LiMnGe<sub>2</sub>O<sub>6</sub> [C2/c, No. 15]
functional: r2SCAN+U
Ge–O nearest-neighbor distance: 1.72 Å
Mn–O nearest-neighbor distance: 1.87 Å
Li–O nearest-neighbor distance: 2.04 Å

Y<sub>3</sub>Au<sub>4</sub>Al<sub>7</sub> [C2/m, No. 12]
functional: r2SCAN
Au–Al nearest-neighbor distance: 2.56 Å
Y–Al nearest-neighbor distance: 3.11 Å
Y–Au nearest-neighbor distance: 3.12 Å

Na<sub>2</sub>Tl<sub>3</sub>OsO<sub>6</sub> [C2/m, No. 12]
functional: r2SCAN
Os–O nearest-neighbor distance: 1.88 Å
Na–O nearest-neighbor distance: 2.37 Å
Tl–O nearest-neighbor distance: 2.53 Å

Ba<sub>2</sub>Ag<sub>2</sub>Al<sub>3</sub> [C2/m, No. 12]
functional: r2SCAN
NN Al–Al separation: 2.60 Å
Ag–Al nearest-neighbor distance: 2.67 Å
Ba–Ag nearest-neighbor distance: 3.42 Å

ordered Hf<sub>0.25</sub>Zr<sub>0.75</sub>Zn [P4/mmm, No. 123]
functional: r2SCAN
Hf–Zn nearest-neighbor distance: 2.84 Å
Zr–Zn nearest-neighbor distance: 2.87 Å

Cs<sub>3</sub>O [P6<sub>3</sub>/mcm, No. 193]
functional: r2SCAN+rVV10
Cs–O nearest-neighbor distance: 2.84 Å

Tm<sub>5</sub>Pt<sub>4</sub> [Pnma, No. 62]
functional: r2SCAN
Tm–Pt nearest-neighbor distance: 2.76 Å
NN Pt–Pt separation: 2.77 Å

Tl<sub>3</sub>YSb<sub>2</sub>S<sub>6</sub> [C2/m, No. 12]
functional: r2SCAN+rVV10
Sb–S nearest-neighbor distance: 2.75 Å
Y–S nearest-neighbor distance: 2.75 Å
Tl–S nearest-neighbor distance: 3.18 Å

Rb<sub>2</sub>BaZn<sub>2</sub>Se<sub>4</sub> [C2/m, No. 12]
functional: r2SCAN+rVV10
Zn–Se nearest-neighbor distance: 2.39 Å
Ba–Se nearest-neighbor distance: 3.19 Å
Rb–Se nearest-neighbor distance: 3.46 Å

VCoGa2 [P4/mmm]
functional: r2SCAN
Co–Ga nearest-neighbor distance: 2.46 Å
V–Ga nearest-neighbor distance: 2.68 Å

Hf<sub>2</sub>CoIn [C2/m, No. 12]
functional: r2SCAN
Hf–Co nearest-neighbor distance: 2.50 Å
Co–In nearest-neighbor distance: 2.71 Å

CrFe<sub>14</sub>Ga [Cmmm, No. 65]
functional: r2SCAN
NN Fe–Fe separation: 2.45 Å
Cr–Fe nearest-neighbor distance: 2.49 Å
Fe–Ga nearest-neighbor distance: 2.49 Å

Sr<sub>2</sub>IrCu<sub>3</sub>Ga<sub>4</sub> [P-4m2, No. 115]
functional: r2SCAN
Cu–Ga nearest-neighbor distance: 2.48 Å
Ir–Ga nearest-neighbor distance: 2.48 Å
Sr–Cu nearest-neighbor distance: 3.24 Å

L12 Co<sub>3</sub>Pd
functional: r2SCAN
NN Co–Co separation: 2.57 Å
Co–Pd nearest-neighbor distance: 2.57 Å

C<sub>20</sub>H<sub>22</sub>MnN<sub>12</sub>O<sub>4</sub> [P-1, No. 2]
functional: r2SCAN+rVV10
O–H nearest-neighbor distance: 0.98 Å
C–H nearest-neighbor distance: 1.08 Å
NN N–N separation: 1.31 Å
C–N nearest-neighbor distance: 1.32 Å
NN C–C separation: 1.36 Å
Mn–O nearest-neighbor distance: 2.16 Å

FrBa<sub>2</sub>Nb<sub>3</sub>O<sub>10</sub> [P4/mmm, No. 123]
functional: r2SCAN
Nb–O nearest-neighbor distance: 1.75 Å
Ba–O nearest-neighbor distance: 2.76 Å
Fr–O nearest-neighbor distance: 3.25 Å

Na4CuTeO6 [C2/c]
functional: r2SCAN+U
Te–O nearest-neighbor distance: 1.89 Å
Cu–O nearest-neighbor distance: 1.98 Å
Na–O nearest-neighbor distance: 2.22 Å

Zr<sub>4</sub>W<sub>2</sub>C<sub>3</sub>P<sub>3</sub> [C2/c, No. 15]
functional: r2SCAN
W–C nearest-neighbor distance: 2.14 Å
Zr–C nearest-neighbor distance: 2.32 Å
W–P nearest-neighbor distance: 2.57 Å

K<sub>5</sub>PdO<sub>2</sub>I [P4/mmm, No. 123]
functional: r2SCAN+rVV10
Pd–O nearest-neighbor distance: 2.06 Å
K–O nearest-neighbor distance: 2.53 Å
K–I nearest-neighbor distance: 3.72 Å

YAuP<sub>2</sub> [P4/nmm, No. 129]
functional: r2SCAN
Au–P nearest-neighbor distance: 2.70 Å
NN P–P separation: 2.73 Å
Y–P nearest-neighbor distance: 2.88 Å

Rb<sub>2</sub>UTa<sub>3</sub>O<sub>12</sub> [R-3m, No. 166]
functional: r2SCAN
Ta–O nearest-neighbor distance: 1.96 Å
U–O nearest-neighbor distance: 2.06 Å
Rb–O nearest-neighbor distance: 3.16 Å

C<sub>16</sub>H<sub>12</sub>O<sub>2</sub> [P2<sub>1</sub>, No. 4]
functional: r2SCAN+rVV10
C–H nearest-neighbor distance: 1.08 Å
C–O nearest-neighbor distance: 1.21 Å
NN C–C separation: 1.39 Å

Tl<sub>2</sub>ZnVF<sub>6</sub> [Fm-3m, No. 225]
functional: r2SCAN+U
Zn–F nearest-neighbor distance: 2.05 Å
V–F nearest-neighbor distance: 2.11 Å
Tl–F nearest-neighbor distance: 2.94 Å

K<sub>3</sub>TaPo<sub>3</sub>Se [R3m, No. 160]
functional: r2SCAN+rVV10
Ta–Se nearest-neighbor distance: 2.37 Å
Ta–Po nearest-neighbor distance: 2.73 Å
K–Se nearest-neighbor distance: 3.23 Å